Computed values

Task: estimate the ωB97M-V//r2SCAN+rVV10 result for the reaction O-H* + GaCl3 → O-GaCl2* + HCl at a full inhibitor layer of aniline (bound by aniline + OH* → C6H6N* + H2O; 4.2 per nm²), less one molecule per cell, on amorphous HfO2 with 6.7 OH per nm² (1.19 nm² cell) (remark: not checked against measurements; one patch of a glass that a learned potential made).
Answer: ΔE‡ relative to the separated reactants -0.64 eV, energy barrier with respect to the adsorbed state 0.53 eV, ΔETS = ETS(with inhibitor) − ETS(without inhibitor), best site on each surface 0.52 eV, reaction energy before product desorption, relative to the separated reactants -1.11 eV and reaction energy including product desorption, relative to the separated reactants -0.77 eV

Task: estimate the transition-state theory on rev-vdW-DF2//r2SCAN+rVV10 result for the reaction [C2H3O2]* + CoCp2 → C5H5* + [C2H3O2]Co(C5H5)* (CoCp2 = bis(cyclopentadienyl)cobalt) at a full inhibitor layer of acetic acid (bound by AcOH → C2H3O2* + ½ H2; 7.6 per nm²) on clean Ru(0001) (1.57 nm² cell, gas at 10 Pa) (remark: not checked against measurements; from a constrained structure, not a true saddle; the final products' energy is unknown; with estimated vibrations).
Answer: log10(net TOF / s⁻¹) at 150 °C, without competing reactions -62.8, log10(net TOF / s⁻¹) at 250 °C, without competing reactions -51.0 and log10(net TOF / s⁻¹) at 350 °C, without competing reactions -42.9

Q: What does r2SCAN+rVV10 give for the reaction CH3S* + H2 → MeSH + H* at a full inhibitor layer of methanethiol (bound by MeSH → CH3S* + ½ H2; 6.2 per nm²) on bare TiN(100) (1.78 nm² cell)?
A: The Bader charge of the reacting S atom at the transition state is -0.36 e.

Q: What does transition-state theory on HSE06-D3(BJ)//r2SCAN+rVV10 give for the reaction O-H* + Ru(tmm)(CO)3 → O-Ru(CO)3(tmm·H)* (Ru(tmm)(CO)3 = tricarbonyl(trimethylenemethane)ruthenium) at a full inhibitor layer of (dimethylamino)dimethyl(octyl)silane (bound by SiMe2(nOct)(NMe2) + H* → SiC10H23* + C2H7N; 2.8 per nm²) on amorphous SiO2 surface with an OH density of 4.1 nm⁻² (1.45 nm² cell, gas at 10 Pa) (remark: not checked against measurements; from a constrained structure, not a true saddle; one patch of a glass that a learned potential made; the final products' energy is unknown; the slab has a lower form; with estimated vibrations)?
A: The log10(net TOF / s⁻¹) at 150 °C, without competing reactions is -46.0, the log10(net TOF / s⁻¹) at 250 °C, without competing reactions is -37.6 and the log10(net TOF / s⁻¹) at 350 °C, without competing reactions is -31.8.

Q: What does transition-state theory on optB88-vdW//r2SCAN+rVV10 give for H2O adsorbed on a full inhibitor layer of 1,3-dimethylimidazol-2-ylidene (bound by IMe → C5H7N2* + ½ H2; 3.4 per nm²) on clean W(110) (1.48 nm² cell) (remark: r2SCAN+rVV10 missed its lab check on layers' densities and losses)?
A: The molecular desorption activation energy from the local Arrhenius slope at 250 °C is 0.28 eV, the log10 of the rate coefficient for molecular desorption in s⁻¹ at 150 °C is 11.7, the log10 of the rate coefficient for molecular desorption in s⁻¹ at 250 °C is 12.3, the log10 of the rate coefficient for molecular desorption in s⁻¹ at 350 °C is 12.7 and the log10 of the rate coefficient for molecular desorption in s⁻¹ at 450 °C is 13.0.